Relaxed structures from a DFT study of an N vacancy near the interface of Al2O3 on Al0.25Ga0.75N(0001)

They can include metastable forms and reference structures, such as a clean host or a free molecule. Learned potentials proposed many of the starting structures, and made any amorphous part.

A periodic cell (Al71Ga56H4N74O79, charge -3), relaxed in r2SCAN:
284
Lattice="11.4785 0 0 -0.4415 11.47 0 -0.3357 -0.4538 23.5157" pbc="T T T"
N 3.494 0.91 0.013
N 5.582 3.195 0.023
N 0.803 10.125 0.027
N 2.522 4.032 0.148
N 7.855 5.506 0.052
N 0.361 1.705 0.204
N 8.737 2.417 0.157
N 10.98 4.819 0.156
N 4.723 6.301 0.179
N 6.92 8.61 0.168
N 3.956 9.359 0.227
N 6.543 0.185 0.312
N 1.744 7.105 0.255
N 10.036 7.857 0.298
N 9.118 10.939 0.321
Al 5.176 1.474 0.744
Ga 7.357 3.737 0.711
Ga 2.182 2.204 0.762
Ga 10.49 3.028 0.792
Ga 4.324 4.484 0.791
Ga 9.58 6.02 0.837
Ga 6.546 6.778 0.79
Al 3.497 7.597 0.831
Ga 0.359 8.379 0.839
Ga 2.565 10.639 0.773
Ga 10.963 11.356 0.824
Al 8.291 0.736 0.896
Ga 1.242 5.315 0.906
Ga 8.671 9.104 0.906
Al 5.666 9.852 0.87
N 5.17 1.405 2.673
N 2.152 2.191 2.715
N 10.526 2.996 2.723
N 7.398 3.737 2.692
N 4.318 4.498 2.725
N 6.543 6.807 2.723
N 3.447 7.594 2.674
N 0.378 8.355 2.734
N 5.67 9.91 2.74
N 2.549 10.684 2.71
N 8.241 0.702 2.763
N 9.621 6.023 2.765
N 8.719 9.108 2.804
N 10.942 11.395 2.751
N 1.266 5.39 2.853
Ga 5.633 3.207 3.349
Al 6.502 0.19 3.356
Al 3.436 0.936 3.358
Ga 0.365 1.711 3.387
Ga 8.745 2.493 3.379
Ga 2.545 4.013 3.415
Ga 7.845 5.518 3.387
Ga 4.754 6.303 3.373
Ga 10.08 7.823 3.407
Ga 6.952 8.589 3.42
Ga 3.869 9.363 3.383
Ga 0.802 10.118 3.433
Ga 9.164 10.898 3.407
Ga 10.978 4.782 3.455
Al 1.726 7.2 3.58
N 6.522 0.171 5.25
N 3.403 0.867 5.264
N 0.296 1.711 5.334
N 8.778 2.462 5.33
N 5.648 3.185 5.297
N 2.545 3.923 5.331
N 7.839 5.519 5.329
N 4.922 6.231 5.291
N 9.89 7.832 5.321
N 3.847 9.383 5.305
N 10.916 4.666 5.372
N 6.962 8.567 5.364
N 0.8 10.142 5.351
N 9.153 10.84 5.354
Ga 3.246 7.343 5.74
Ga 0.397 8.045 5.758
Ga 8.273 0.675 5.929
Ga 5.162 1.406 5.903
Ga 7.412 3.727 5.922
Ga 4.299 4.501 5.892
Ga 9.645 6.012 5.923
Al 6.563 6.79 5.912
Al 8.7 9.089 5.937
Ga 5.591 9.845 5.914
Al 2.532 10.577 5.911
Ga 11.391 -0.11 5.965
Ga 2.092 2.175 5.951
Al 10.506 2.955 5.964
Ga 1.293 5.484 6.061
N 6.534 6.792 7.81
N 3.42 7.602 7.848
N 8.738 9.09 7.842
N 2.561 10.583 7.828
N -0.071 -0.064 7.936
N 8.274 0.688 7.898
N 5.157 1.426 7.866
N 2.059 2.186 7.949
N 10.48 2.871 7.885
N 7.437 3.681 7.889
N 4.265 4.467 7.853
N 9.611 5.989 7.884
N 0.344 8.295 7.86
N 5.579 9.859 7.877
N 1.224 5.129 8.194
Ga 5.624 3.221 8.436
Ga 4.728 6.294 8.376
Ga 1.666 7.011 8.447
Ga 6.952 8.601 8.435
Al 3.839 9.333 8.434
Ga 6.494 0.168 8.495
Ga 3.39 0.881 8.499
Al 0.328 1.671 8.543
Al 8.741 2.424 8.47
Al 2.579 3.918 8.52
Ga 10.88 4.685 8.536
Ga 7.838 5.513 8.465
Ga 10.076 7.779 8.467
Ga 0.796 10.05 8.488
Ga 9.19 10.869 8.495
N 4.761 6.258 10.328
N 8.77 2.436 10.367
N 5.616 3.249 10.39
N 2.69 3.927 10.448
N 7.8 5.522 10.43
N 10.053 7.743 10.45
N 6.931 8.681 10.383
N 3.851 9.394 10.364
N 6.457 0.184 10.47
N 3.375 0.858 10.491
N 0.302 1.667 10.511
N 10.829 4.67 10.531
N 1.688 7.015 10.5
N 0.846 10.032 10.499
N 9.207 10.869 10.455
Ga 1.229 5.167 10.807
Ga 7.411 3.699 10.913
Ga 6.487 6.85 10.943
Ga 3.479 7.574 10.945
Ga 5.124 1.494 11.015
Al 4.395 4.544 10.985
Ga 8.746 9.086 10.976
Al 5.582 9.887 10.973
Ga 8.27 0.656 11.069
Ga 2.094 2.196 11.061
Al 10.45 2.907 11.054
Ga 0.34 8.237 11.109
Al 2.549 10.572 11.097
Ga -0.059 -0.203 11.162
Ga 9.53 5.996 11.169
H 8.286 0.66 12.607
O 1.151 4.958 12.696
O 6.581 7.327 12.726
O 5.333 9.895 12.727
O 7.351 3.362 12.765
O 4.76 4.757 12.759
O 3.87 7.47 12.772
O 9.052 8.96 12.819
O 4.753 2.008 12.862
O 10.417 2.937 12.895
O 2.589 10.781 12.914
O 1.881 2.378 13.004
O 8.984 6.109 13.024
O -0.254 10.722 12.994
O 0.219 7.874 13.052
Al 8.139 7.644 13.537
Al 5.703 3.384 13.618
Al 0.544 3.524 13.637
Al 8.778 2.853 13.749
Al 0.832 6.353 13.734
Al 5.307 8.28 13.678
Al 3.985 6.025 13.788
Al 4.171 10.728 13.823
Al 10.566 9.184 13.917
Al 3.338 2.156 13.984
Al 1.142 11.154 14.168
O 8.69 1.288 14.634
O -0.369 5.393 14.611
O 2.395 6.161 14.639
O 5.553 0.385 14.823
O 4.144 3.536 14.847
Al 9.33 5.717 14.793
O 6.954 8.556 14.753
O 5.087 6.764 14.925
O 4.238 9.3 14.865
O 3.108 0.694 15.011
O 0.445 0.807 15.047
O 9.579 7.615 14.997
O 6.678 2.913 15.101
O 9.028 3.959 15.058
O 0.766 9.665 15.127
O 9.478 10.194 15.11
Al 10.175 0.445 15.242
Al 7.046 1.088 15.435
O 0.854 3.361 15.384
O 7.513 5.848 15.543
Al 8.006 9.538 15.829
Al 6.498 7.234 16.005
Al 7.499 4.138 16.188
Al -0.117 4.745 16.316
Al 4.511 0.757 16.355
Al 2.351 6.347 16.407
O 7.272 11.006 16.406
Al 0.557 1.93 16.537
Al 4.362 3.87 16.585
Al 4.024 9.03 16.555
O 2.508 8.098 16.731
O 10.314 1.272 16.772
O 9.744 5.707 16.821
Al 0.992 9.128 16.771
O 0.752 6.116 16.912
Al 9.64 7.488 16.905
O 6.155 1.335 17.042
O 7.977 8.179 16.984
O 3.828 2.277 17.141
O 5.938 4.418 17.248
O 5.306 7.95 17.22
O 3.284 5.128 17.277
O 10.81 8.787 17.297
O 3.956 10.662 17.294
O -0.21 3.403 17.53
O 8.498 3.703 17.663
Al 7.176 0.288 17.929
Al 9.626 2.389 17.939
O 1.504 1.313 17.963
O 1.574 9.82 18.356
Al 9.085 5.255 18.549
O 8.495 1.118 18.643
Al 3.296 2.258 18.829
O 9.721 7.149 18.864
Al 5.066 7.59 18.945
Al 10.27 9.204 18.982
Al 1.523 -0.069 19.09
Al 5.898 4.552 19.078
O 5.904 10.716 19.086
O 2.103 3.603 19.174
Al 2.927 5.228 19.238
O 3.745 8.745 19.246
O 8.674 10.035 19.176
Al 4.084 10.587 19.215
O -0.632 10.923 19.183
Al 0.277 3.39 19.326
O 4.65 5.926 19.295
O 10.663 4.87 19.434
O 1.7 6.574 19.363
O 3.404 0.545 19.45
O 10.57 2.071 19.474
O 4.794 3.196 19.537
Al 1.949 8.379 19.52
Al 9.851 0.401 19.561
O 7.546 5.127 19.57
Al -0.177 6.58 19.679
Al 7.112 9.607 19.713
O 6.502 8.016 19.788
O 0.128 8.431 19.939
O 1.586 -0.318 21.001
O 6.734 2.03 21.209
O 0.552 3.563 21.208
O 3.049 5.039 21.162
O 3.981 10.554 21.172
O 9.29 0.536 21.281
O 2.055 8.618 21.326
O 3.388 2.225 21.42
O 5.801 4.694 21.391
O 10.809 6.285 21.438
Al 5.234 2.864 21.457
O 8.965 3.782 21.476
Al 7.603 5.056 21.531
O 7.236 9.687 21.478
Al 3.175 0.398 21.572
O 8.014 6.855 21.581
O 4.817 7.572 21.565
O 10.01 9.207 21.579
Al 0.477 9.544 21.626
Al 8.347 2.056 21.788
Al 2.232 3.579 21.797
Al 10.614 4.478 21.787
Al 4.47 5.823 21.846
Al 6.622 8.003 21.761
Al 3.673 8.945 21.9
Al 9.624 7.467 22.002
Al 8.745 10.406 22.03
H 0.022 1.231 22.698
H 6.235 -0.285 22.803
H 1.36 6.625 22.752

A periodic cell (Al71Ga56H4N74O79, charge -2, net moment 1 μB), relaxed in r2SCAN:
284
Lattice="11.4785 0 0 -0.4415 11.47 0 -0.3357 -0.4538 23.5157" pbc="T T T"
N 3.499 0.875 0.011
N 5.582 3.172 0.023
N 8.722 2.388 0.144
N 2.54 3.98 0.1
N 10.944 4.78 0.099
N 7.849 5.49 0.059
N 0.809 10.062 0.079
N 0.36 1.663 0.189
N 4.719 6.281 0.192
N 6.934 8.586 0.183
N 3.96 9.321 0.25
N 6.541 0.158 0.312
N 1.745 7.064 0.266
N 10.068 7.837 0.344
N 9.12 10.911 0.332
Al 5.179 1.452 0.736
Ga 2.182 2.169 0.733
Ga 7.354 3.716 0.701
Ga 10.48 2.991 0.753
Ga 4.322 4.459 0.777
Ga 1.224 5.234 0.794
Ga 9.578 5.993 0.827
Ga 6.541 6.757 0.798
Ga 2.573 10.612 0.778
Ga 10.966 11.32 0.825
Al 8.289 0.71 0.89
Al 3.49 7.56 0.853
Ga 0.389 8.316 0.923
Ga 8.683 9.078 0.924
Al 5.676 9.828 0.869
N 5.172 1.392 2.671
N 2.151 2.149 2.692
N 10.507 2.945 2.69
N 7.396 3.725 2.688
N 4.314 4.489 2.721
N 1.23 5.252 2.706
N 6.523 6.797 2.74
N 3.413 7.556 2.716
N 5.679 9.893 2.742
N 2.555 10.661 2.72
N 8.242 0.676 2.759
N 9.61 6.011 2.764
N 8.744 9.078 2.83
N 10.953 11.348 2.755
N 0.445 8.251 2.871
Al 3.44 0.923 3.349
Ga 5.63 3.2 3.336
Al 6.504 0.183 3.352
Ga 0.363 1.685 3.363
Ga 8.732 2.47 3.366
Ga 2.541 3.964 3.361
Ga 10.943 4.729 3.386
Ga 7.832 5.507 3.378
Ga 4.739 6.293 3.392
Ga 10.102 7.792 3.44
Ga 6.962 8.577 3.422
Ga 3.877 9.357 3.364
Ga 0.82 10.091 3.441
Ga 9.167 10.883 3.41
Al 1.74 6.936 3.544
N 6.53 0.21 5.246
N 3.401 0.914 5.258
N 0.29 1.733 5.314
N 8.754 2.468 5.32
N 5.632 3.237 5.287
N 2.531 3.947 5.297
N 10.812 4.646 5.316
N 7.791 5.567 5.324
N 4.766 6.352 5.33
N 3.905 9.504 5.287
N 10.065 7.857 5.367
N 7.003 8.576 5.369
N 0.813 10.195 5.358
N 9.161 10.848 5.359
Ga 1.158 5.427 5.738
Ga 3.18 7.711 5.818
Ga 8.277 0.688 5.933
Ga 5.165 1.448 5.896
Ga 2.081 2.204 5.942
Al 10.475 2.949 5.949
Ga 7.405 3.753 5.913
Ga 4.276 4.549 5.876
Ga 9.617 6.044 5.914
Al 6.496 6.827 5.914
Al 8.76 9.085 5.942
Ga 5.653 9.894 5.918
Al 2.55 10.648 5.921
Ga 11.382 -0.071 5.966
Ga 0.552 8.261 5.987
N 4.261 4.509 7.831
N 6.527 6.823 7.807
N 8.741 9.115 7.844
N 2.561 10.627 7.835
N -0.071 -0.029 7.936
N 8.279 0.718 7.901
N 5.156 1.461 7.858
N 2.046 2.237 7.933
N 10.484 2.911 7.868
N 7.431 3.712 7.877
N 1.241 5.246 7.906
N 9.606 6.027 7.87
N 3.418 7.642 7.863
N 5.583 9.893 7.876
N 0.321 8.356 7.976
Ga 5.614 3.258 8.426
Al 2.548 3.999 8.439
Ga 4.73 6.327 8.376
Ga 6.953 8.63 8.437
Ga 6.494 0.206 8.499
Ga 3.388 0.938 8.501
Al 0.321 1.707 8.539
Al 8.741 2.464 8.464
Ga 10.922 4.742 8.464
Ga 7.834 5.538 8.456
Ga 1.665 7.063 8.479
Ga 10.049 7.807 8.505
Al 3.844 9.382 8.455
Ga 0.801 10.12 8.544
Ga 9.19 10.897 8.505
N 4.761 6.291 10.323
N 8.768 2.479 10.356
N 5.598 3.283 10.378
N 2.648 3.991 10.38
N 7.803 5.547 10.418
N 6.931 8.709 10.382
N 3.849 9.43 10.371
N 6.455 0.217 10.473
N 3.366 0.904 10.487
N 0.297 1.698 10.501
N 10.865 4.708 10.47
N 1.687 7.039 10.496
N 10.044 7.768 10.472
N 0.848 10.072 10.527
N 9.207 10.897 10.463
Ga 7.397 3.73 10.91
Ga 1.226 5.21 10.862
Ga 6.492 6.874 10.941
Ga 5.12 1.528 11.018
Ga 2.083 2.247 11.043
Al 10.453 2.949 11.033
Al 4.373 4.577 10.965
Ga 3.486 7.606 10.954
Ga 8.739 9.117 10.999
Al 5.588 9.917 10.979
Ga 8.272 0.698 11.063
Ga 0.334 8.269 11.12
Al 2.552 10.615 11.112
Ga -0.064 -0.166 11.186
Ga 9.535 6.014 11.159
H 8.297 0.723 12.6
O 4.727 4.765 12.743
O 1.15 4.989 12.711
O 6.594 7.334 12.723
O 5.347 9.904 12.73
O 7.337 3.385 12.757
O 3.872 7.486 12.773
O 9.055 8.975 12.834
O 4.745 2.024 12.858
O 10.409 2.978 12.871
O 2.598 10.799 12.921
O 1.878 2.424 12.987
O 9 6.11 13.012
O -0.253 10.741 13.006
O 0.225 7.891 13.055
Al 8.153 7.645 13.544
Al 5.691 3.399 13.618
Al 8.765 2.853 13.737
Al 0.525 3.554 13.651
Al 5.321 8.284 13.683
Al 3.979 6.037 13.788
Al 0.827 6.377 13.762
Al 4.181 10.727 13.824
Al 10.572 9.2 13.933
Al 3.326 2.172 13.981
Al 1.145 11.167 14.186
O 8.689 1.287 14.63
O -0.367 5.376 14.607
O 2.395 6.174 14.646
O 5.544 0.394 14.822
O 4.143 3.547 14.846
Al 9.33 5.707 14.79
O 6.962 8.554 14.756
O 5.095 6.765 14.916
O 4.246 9.3 14.864
O 3.092 0.714 15.014
O 9.588 7.604 14.995
O 0.44 0.814 15.055
O 6.677 2.912 15.091
O 9.027 3.951 15.052
O 0.766 9.669 15.133
O 9.482 10.194 15.125
Al 10.171 0.448 15.251
Al 7.042 1.088 15.435
O 0.853 3.361 15.393
O 7.518 5.844 15.533
Al 8.007 9.536 15.839
Al 6.504 7.229 16.005
Al 7.499 4.132 16.184
Al -0.118 4.741 16.325
Al 4.505 0.757 16.356
Al 2.351 6.348 16.416
O 7.266 11.004 16.405
Al 0.557 1.928 16.549
Al 4.356 3.866 16.587
Al 4.03 9.025 16.553
O 2.513 8.097 16.73
O 10.31 1.274 16.779
O 9.744 5.693 16.823
Al 0.995 9.122 16.776
O 0.745 6.126 16.9
Al 9.646 7.476 16.908
O 6.151 1.334 17.042
O 7.984 8.17 16.985
O 3.821 2.273 17.144
O 5.935 4.417 17.24
O 5.311 7.943 17.22
O 3.275 5.121 17.284
O 10.814 8.777 17.301
O 3.954 10.657 17.294
O -0.207 3.404 17.542
O 8.492 3.695 17.666
Al 7.165 0.281 17.931
Al 9.614 2.378 17.95
O 1.502 1.311 17.984
O 1.575 9.804 18.366
O 8.489 1.1 18.649
Al 9.081 5.247 18.555
Al 3.295 2.238 18.834
O 9.729 7.127 18.864
Al 5.073 7.577 18.945
Al 10.279 9.195 18.984
Al 1.524 -0.086 19.102
Al 5.898 4.544 19.068
O 5.903 10.696 19.086
O 2.11 3.588 19.193
Al 2.929 5.219 19.24
O 8.682 10.015 19.194
Al 4.084 10.563 19.216
O -0.63 10.914 19.186
Al 0.281 3.363 19.327
O 4.652 5.915 19.296
O 3.745 8.724 19.252
O 1.694 6.559 19.363
O 3.399 0.518 19.456
O 10.561 2.056 19.477
O 4.799 3.184 19.532
O 10.648 4.844 19.475
Al 1.949 8.363 19.53
Al 9.848 0.383 19.564
O 7.537 5.129 19.57
Al -0.179 6.569 19.691
Al 7.113 9.593 19.721
O 6.506 8 19.799
O 0.128 8.42 19.954
O 1.586 -0.357 21.022
O 6.714 1.978 21.202
O 0.549 3.527 21.201
O 3.052 5.025 21.161
O 3.984 10.521 21.18
O 9.291 0.514 21.285
O 2.058 8.582 21.345
O 3.401 2.19 21.402
Al 5.232 2.84 21.439
O 5.8 4.672 21.402
O 8.931 3.753 21.454
Al 7.597 5.044 21.529
O 10.817 6.275 21.45
O 7.239 9.668 21.489
Al 3.182 0.364 21.567
O 8.034 6.841 21.606
O 4.829 7.55 21.584
O 10.024 9.188 21.615
Al 10.589 4.451 21.721
Al 0.481 9.504 21.652
Al 8.328 2.026 21.773
Al 2.241 3.545 21.751
Al 6.634 7.984 21.767
Al 4.471 5.803 21.854
Al 3.678 8.914 21.914
Al 9.645 7.45 22.04
Al 8.749 10.385 22.037
H 0.021 1.18 22.684
H 6.234 -0.308 22.802
H 1.356 6.658 22.764

A periodic cell (Al71Ga56H4N74O79, charge -2, net moment 1 μB), relaxed in r2SCAN:
284
Lattice="11.4785 0 0 -0.4415 11.47 0 -0.3357 -0.4538 23.5157" pbc="T T T"
N 3.485 0.905 0.015
N 5.572 3.193 0.033
N 0.792 10.128 0.028
N 7.842 5.507 0.06
N 0.351 1.709 0.202
N 8.726 2.416 0.159
N 2.515 4.029 0.15
N 10.966 4.82 0.151
N 4.702 6.305 0.206
N 6.906 8.608 0.175
N 6.53 0.178 0.318
N 1.727 7.104 0.267
N 10.018 7.857 0.297
N 3.938 9.344 0.25
N 9.105 10.939 0.321
Al 5.167 1.472 0.741
Ga 7.347 3.736 0.707
Ga 2.174 2.2 0.752
Ga 10.478 3.031 0.786
Ga 4.316 4.479 0.792
Ga 9.568 6.02 0.831
Ga 6.534 6.777 0.792
Ga 0.337 8.384 0.819
Ga 2.555 10.638 0.771
Ga 10.949 11.362 0.813
Al 8.278 0.735 0.893
Ga 1.228 5.307 0.89
Al 3.47 7.589 0.866
Ga 8.655 9.106 0.899
Al 5.651 9.847 0.875
N 5.165 1.402 2.674
N 2.148 2.187 2.711
N 10.52 3.003 2.725
N 7.395 3.738 2.693
N 4.315 4.494 2.732
N 6.524 6.807 2.732
N 3.388 7.574 2.735
N 0.345 8.373 2.716
N 2.542 10.68 2.715
N 10.93 11.405 2.743
N 8.23 0.702 2.764
N 1.256 5.384 2.847
N 9.612 6.026 2.766
N 8.701 9.112 2.803
N 5.647 9.901 2.751
Ga 5.635 3.2 3.343
Al 6.493 0.186 3.355
Al 3.435 0.935 3.353
Ga 0.36 1.718 3.377
Ga 8.74 2.493 3.374
Ga 2.545 4.002 3.395
Ga 10.97 4.785 3.447
Ga 7.836 5.516 3.38
Ga 4.744 6.294 3.376
Ga 10.054 7.829 3.39
Ga 6.939 8.588 3.42
Ga 3.85 9.357 3.392
Ga 0.788 10.139 3.408
Ga 9.154 10.903 3.4
Al 1.635 7.195 3.539
N 6.519 0.158 5.251
N 3.415 0.855 5.261
N 0.305 1.723 5.328
N 8.797 2.473 5.327
N 5.667 3.18 5.293
N 2.579 3.894 5.317
N 7.847 5.526 5.326
N 4.899 6.241 5.301
N 9.932 7.845 5.318
N 3.821 9.329 5.323
N 0.798 10.172 5.336
N 9.155 10.844 5.348
N 10.974 4.706 5.38
N 6.97 8.562 5.365
Ga 0.415 8.173 5.707
Ga 8.277 0.678 5.926
Ga 5.173 1.403 5.905
Ga 7.428 3.728 5.923
Ga 4.329 4.482 5.893
Ga 9.655 6.025 5.919
Al 6.564 6.79 5.914
Ga 3.283 7.332 5.859
Al 8.711 9.092 5.934
Ga 5.589 9.831 5.917
Al 2.537 10.578 5.915
Ga 11.381 -0.088 5.962
Ga 2.103 2.154 5.951
Al 10.527 2.975 5.961
Ga 1.396 5.398 6.023
N 4.28 4.467 7.849
N 6.547 6.791 7.808
N 0.372 8.279 7.807
N 8.753 9.09 7.835
N 2.572 10.582 7.826
N -0.06 -0.067 7.929
N 8.285 0.693 7.893
N 5.165 1.425 7.865
N 2.068 2.191 7.942
N 10.499 2.88 7.878
N 7.449 3.684 7.886
N 9.628 5.993 7.874
N 3.444 7.6 7.884
N 5.59 9.858 7.876
N 1.252 5.156 8.074
Ga 5.638 3.217 8.439
Ga 4.757 6.283 8.398
Ga 6.966 8.601 8.436
Ga 6.505 0.17 8.497
Ga 3.399 0.885 8.504
Al 0.338 1.669 8.543
Al 8.755 2.43 8.467
Al 2.588 3.928 8.506
Ga 10.912 4.695 8.516
Ga 7.855 5.513 8.465
Ga 1.684 7.02 8.475
Ga 10.095 7.782 8.454
Al 3.856 9.344 8.45
Ga 0.807 10.045 8.48
Ga 9.198 10.871 8.494
N 4.776 6.257 10.336
N 8.782 2.443 10.361
N 5.62 3.25 10.388
N 2.682 3.943 10.427
N 7.818 5.522 10.425
N 10.072 7.746 10.434
N 6.944 8.681 10.38
N 3.861 9.398 10.369
N 9.217 10.87 10.449
N 6.468 0.186 10.47
N 3.38 0.864 10.489
N 0.311 1.666 10.504
N 10.863 4.676 10.508
N 1.698 7.013 10.493
N 0.855 10.026 10.485
Ga 7.418 3.7 10.914
Ga 1.242 5.175 10.852
Ga 6.506 6.849 10.949
Ga 5.132 1.495 11.021
Al 10.463 2.912 11.049
Al 4.399 4.544 10.987
Ga 3.496 7.577 10.952
Ga 8.759 9.087 10.975
Al 5.597 9.889 10.979
Ga 8.284 0.662 11.067
Ga 2.097 2.202 11.062
Ga 0.348 8.239 11.12
Al 2.556 10.575 11.099
Ga -0.05 -0.204 11.16
Ga 9.549 5.999 11.161
H 8.309 0.67 12.604
O 1.166 4.969 12.712
O 6.595 7.324 12.727
O 5.345 9.892 12.729
O 7.351 3.36 12.76
O 4.757 4.756 12.756
O 3.876 7.468 12.773
O 9.068 8.954 12.813
O 4.75 2.012 12.858
O 10.42 2.951 12.885
O 2.596 10.779 12.911
O 1.88 2.394 12.998
O 9.003 6.106 13.011
O 0.231 7.872 13.049
O -0.24 10.72 12.985
Al 8.155 7.641 13.54
Al 5.703 3.383 13.62
Al 8.778 2.848 13.746
Al 0.537 3.537 13.652
Al 5.319 8.276 13.684
Al 3.989 6.024 13.794
Al 0.838 6.361 13.757
Al 4.178 10.722 13.822
Al 10.576 9.187 13.923
Al 3.333 2.16 13.984
Al 1.145 11.157 14.173
O 8.69 1.284 14.631
O -0.363 5.371 14.605
O 2.403 6.166 14.648
O 5.548 0.388 14.82
O 4.144 3.538 14.845
Al 9.335 5.708 14.79
O 6.963 8.555 14.75
O 5.097 6.763 14.922
O 4.244 9.296 14.864
O 3.099 0.697 15.009
O 0.44 0.805 15.048
O 9.591 7.605 14.99
O 6.68 2.911 15.096
O 9.03 3.953 15.055
O 0.761 9.661 15.124
O 9.478 10.192 15.107
Al 10.171 0.444 15.249
Al 7.044 1.086 15.435
O 0.862 3.357 15.394
O 7.52 5.847 15.533
Al 8.006 9.539 15.832
Al 6.506 7.232 16.006
Al 7.499 4.136 16.184
Al -0.115 4.743 16.324
Al 4.507 0.756 16.355
Al 2.352 6.351 16.415
O 7.27 11.006 16.407
Al 0.557 1.928 16.543
Al 4.355 3.869 16.584
Al 4.026 9.031 16.555
O 2.51 8.102 16.733
O 10.313 1.273 16.776
O 9.746 5.7 16.819
Al 0.99 9.126 16.772
O 0.745 6.13 16.898
Al 9.644 7.481 16.902
O 6.151 1.335 17.039
O 7.982 8.174 16.979
O 3.823 2.276 17.139
O 5.933 4.421 17.238
O 5.308 7.949 17.219
O 3.275 5.123 17.283
O 10.807 8.786 17.296
O 3.95 10.663 17.295
O -0.21 3.404 17.537
O 8.493 3.703 17.664
Al 7.168 0.289 17.931
Al 9.62 2.388 17.942
O 1.508 1.317 17.973
O 1.568 9.818 18.359
O 8.489 1.117 18.644
Al 9.078 5.253 18.552
Al 3.281 2.252 18.823
O 9.717 7.141 18.863
Al 5.06 7.588 18.942
Al 10.264 9.206 18.978
Al 1.516 -0.072 19.095
Al 5.889 4.552 19.065
O 5.897 10.716 19.089
O 2.098 3.601 19.188
Al 2.922 5.226 19.244
O 3.739 8.741 19.249
O 8.668 10.031 19.185
Al 4.078 10.582 19.217
O -0.639 10.924 19.181
Al 0.271 3.386 19.333
O 4.644 5.924 19.295
O 1.691 6.571 19.362
O 3.402 0.542 19.462
O 10.562 2.07 19.478
O 4.785 3.199 19.537
O 10.652 4.864 19.451
Al 1.943 8.376 19.523
Al 9.843 0.4 19.562
O 7.532 5.123 19.573
Al -0.184 6.58 19.684
Al 7.102 9.608 19.718
O 6.489 8.017 19.797
O 0.119 8.433 19.942
O 1.578 -0.321 21.003
O 6.72 2.029 21.216
O 0.542 3.557 21.216
O 3.038 5.043 21.173
O 3.973 10.543 21.186
O 9.281 0.536 21.284
O 2.043 8.611 21.334
O 3.384 2.223 21.429
Al 5.221 2.868 21.448
O 5.784 4.696 21.413
O 10.8 6.29 21.444
O 8.949 3.783 21.48
Al 7.587 5.054 21.528
O 7.224 9.685 21.485
Al 3.171 0.394 21.564
O 7.999 6.853 21.586
O 4.805 7.568 21.581
O 10.001 9.207 21.587
Al 0.466 9.541 21.62
Al 8.336 2.055 21.786
Al 2.225 3.576 21.792
Al 10.6 4.479 21.773
Al 6.608 8.002 21.76
Al 4.455 5.823 21.866
Al 3.659 8.936 21.914
Al 9.609 7.467 21.997
Al 8.734 10.405 22.028
H 0.01 1.239 22.696
H 6.223 -0.298 22.809
H 1.365 6.631 22.763
